First-principles data

## Ag2CuAu3I8 [C2]
DFT-r2SCAN results
mass density: 6.495 g cm⁻³
average nearest-neighbor distance: 2.699 Å
lattice constant a: 8.808 Å
unit-cell parameter b: 12.41 Å
c lattice constant: 8.821 Å
cell angle beta (conventional cell): 90.17 °

## Mg2Pd5Ag3Au2 [Cm]
DFT-r2SCAN results
mass density: 11.15 g cm⁻³
average nearest-neighbor distance: 2.783 Å
lattice constant a: 12.00 Å
unit-cell parameter b: 4.052 Å
c lattice constant: 8.892 Å
cell angle beta (conventional cell): 116.6 °

## HfZrTi2C2N2 [C2/m]
DFT-r2SCAN results
mass density: 7.783 g cm⁻³
average nearest-neighbor distance: 2.182 Å
lattice constant a: 20.66 Å
unit-cell parameter b: 3.163 Å
c lattice constant: 5.473 Å
cell angle beta (conventional cell): 95.05 °

## La2Cu8AlIn [Immm]
DFT-r2SCAN results
mass density: 7.630 g cm⁻³
average nearest-neighbor distance: 2.614 Å
lattice constant a: 5.220 Å
unit-cell parameter b: 8.460 Å
c lattice constant: 9.146 Å
mean interatomic distance between indium and its 8 nearest neighbouring atoms: 2.699 Å

## Ca3Y3P3Te2S [Cm]
DFT-HSE06 results
mass density: 4.082 g cm⁻³
average nearest-neighbor distance: 2.863 Å
lattice constant a: 7.209 Å
unit-cell parameter b: 12.48 Å
c lattice constant: 7.342 Å
cell angle beta (conventional cell): 109.1 °

## CsRb2Mg12As9 [Cmmm]
DFT-HSE06 results
mass density: 3.310 g cm⁻³
average nearest-neighbor distance: 2.789 Å
lattice constant a: 6.304 Å
unit-cell parameter b: 18.91 Å
c lattice constant: 10.69 Å
mean interatomic distance between cesium and its 20 nearest neighbouring atoms: 4.171 Å

## Hf3In5 [Cmmm]
DFT-r2SCAN results
mass density: 10.62 g cm⁻³
average nearest-neighbor distance: 3.048 Å
lattice constant a: 8.788 Å
unit-cell parameter b: 9.203 Å
c lattice constant: 4.292 Å
mean interatomic distance between hafnium and its 12 nearest neighbouring atoms: 3.129 Å

## NbPdGe [Pnma]
DFT-r2SCAN results
mass density: 9.490 g cm⁻³
average nearest-neighbor distance: 2.545 Å
lattice constant a: 6.561 Å
unit-cell parameter b: 3.801 Å
c lattice constant: 7.634 Å
mean interatomic distance between palladium and its 4 nearest neighbouring atoms: 2.490 Å

## Pd2PtF9 [P321]
DFT-PBEsol results
mass density: 4.923 g cm⁻³
average nearest-neighbor distance: 1.976 Å
lattice constant a: 5.655 Å
c lattice constant: 7.051 Å
mean interatomic distance between palladium and its 6 nearest neighbouring atoms: 2.041 Å
mean interatomic distance between platinum and its 6 nearest neighbouring atoms: 1.961 Å

## PdTl2Br5Cl [I4mm]
DFT-HSE06 results
mass density: 5.668 g cm⁻³
average nearest-neighbor distance: 2.693 Å
lattice constant a: 7.349 Å
c lattice constant: 10.31 Å
average Cl nearest-neighbor distance: 2.328 Å
average Br nearest-neighbor distance: 2.461 Å

## Sr4Pd8In3Ga [Fmm2]
DFT-r2SCAN results
mass density: 7.161 g cm⁻³
average nearest-neighbor distance: 2.755 Å
lattice constant a: 9.052 Å
unit-cell parameter b: 14.15 Å
c lattice constant: 11.71 Å
mean interatomic distance between indium and its 6 nearest neighbouring atoms: 2.720 Å

## ordered Mg0.2Hg0.8O [I4/m]
DFT-r2SCAN results
mass density: 10.91 g cm⁻³
average nearest-neighbor distance: 2.197 Å
lattice constant a: 7.792 Å
c lattice constant: 4.545 Å
mean interatomic distance between mercury and its 6 nearest neighbouring atoms: 2.487 Å